First-principles data

Within DFT (PBE), a La substitutional on Hf (La(Hf)) (8-fold site) in ordered Hf₀.₇₅Ti₀.₂₅O₂ (Fmm2) (substitution level 1/6) (remark: doubtful) is found to have a total spin magnetic moment of the cell of 0.999 μ_B.

The (010) surface of BiF₃ (Pnma) (d_slab = 3.6 Å) was studied in DFT (PBEsol), where its electron affinity χ equals 4.01 eV.

Within HSE06 hybrid DFT, the (11-20) surface of TiSiC₂ (R3m) (d_slab = 6.3 Å) is found to have an electron affinity χ of 3.08 eV.

The (010) surface of GaB₂N₂As (Cm) (d_slab = 9.1 Å) was studied in DFT-LDA (remark: doubtful: the cells may differ in a second way, such as a distortion that only some of them made, so their differences needn't come from the stated change), where its mean distance to the closest neighbouring atom equals 1.616 Å, its vertical distance between the film's topmost and bottommost nuclei equals 10.02 Å and its shortest interatomic distance equals 1.402 Å.

hcp Mg (P6₃/mmc) was studied in DFT (PBEsol), where its average DOS within approximately ±0.2 eV of the Fermi level equals 0.376 states/eV per atom and its avg. Fermi velocity vF equals 9.939 10⁵ m/s.

Within DFT-LDA, a sheet of 2H-CdI2 (P-3m1) (2 layers) is found to have an electron affinity χ of 4.00 eV.

A sheet of BiSb3SeTe5 (Cm) (1 layer) was studied in PET-MAD-S 1.6+D3(BJ) (machine-learned potential), where its ΔHf equals -0.15 eV per atom.

Within GFN1-xTB (tight binding), Pb4Te3Se (Pm-3m) is found to have a Voigt–Reuss–Hill shear modulus of 48.02 GPa, a VRH-averaged elastic modulus E of 123.3 GPa, an E_mix (ref. PbSe and PbTe, both Fm-3m) of 26.61 meV atom⁻¹, a Hill-averaged Poisson ratio of 0.284, an aggregate compressional wave velocity VP of 4.166 km/s and a transverse elastic wave velocity in the polycrystal of 2.288 km/s.